Computed values

crystal & symmetry & method & remark & alloy formation energy referenced to the P63/mmc phases of hafnium and titanium [meV per atom] \\
\hline
ordered Hf$_{0.25}$Ti$_{0.75}$ & Imm2 & PBEsol & doubtful: it includes the strain energy of another functional's geometry & 32.72 \\